Calculated properties

MACE-MPA-0 (machine-learned potential) predicts that InAlAsP (P3m1) has a lowest optical phonon at the zone centre (negative if imaginary) of 67.94 cm⁻¹.
r2SCAN gives MgAl3B8 (Pmmm) a lowest optical phonon at the zone centre (negative if imaginary) of 221.6 cm⁻¹.
rVV10 predicts that trigonal Hf1 S2 Se2 Sn1 (#156) (under uniaxial strain of -2.25% in the [11-20] direction, other dimensions fixed) has a lowest optical phonon at the zone centre (negative if imaginary) of 19.37 cm⁻¹.
EAM (force field) gives tetragonal Co1 Fe2 Ni2 Pt5 (#99) a lowest optical phonon at the zone centre (negative if imaginary) of 41.42 cm⁻¹.
BLYP predicts that wurtzite indium(III) antimonide (#186) has a lowest optical phonon at the zone centre (negative if imaginary) of 32.53 cm⁻¹.
PBE gives CdI2-type palladium ditelluride a lowest optical phonon at the zone centre (negative if imaginary) of 70.41 cm⁻¹.
PBE+D3(BJ) predicts that trigonal vanadium disulfide (#164) has a lowest optical phonon at the zone centre (negative if imaginary) of 255.6 cm⁻¹.
PBEsol gives orthorhombic O4 Sb1 Ta1 (#65) a lowest optical phonon at the zone centre (negative if imaginary) of -178.7 cm⁻¹.
WC gives tetragonal As2 Ba1 Hg2 (#139) a lowest optical phonon at the zone centre (negative if imaginary) of 48.56 cm⁻¹.
GFN1-xTB (tight binding) gives orthorhombic As2 Ga4 P1 Sb1 (#38) a lowest optical phonon at the zone centre (negative if imaginary) of 26.27 cm⁻¹.
r2SCAN gives cubic Al2 Cu1 Li1 (#225) a lowest optical phonon at the zone centre (negative if imaginary) of 192.1 cm⁻¹.
PET-MAD-S 1.6 (machine-learned potential) gives monoclinic C1 Ge1 Sn4 (#8) a lowest optical phonon at the zone centre (negative if imaginary) of 51.44 cm⁻¹.